DFT results

Task: estimate the r2SCAN result for BLa3O9W (P63, hexagonal).
Answer: La root mean square displacement (1D RMSD) at 298 K 0.077 Å, W root mean square displacement (1D RMSD) at 298 K 0.066 Å, B root mean square displacement (1D RMSD) at 298 K 0.081 Å and O root mean square displacement (1D RMSD) at 298 K 0.103 Å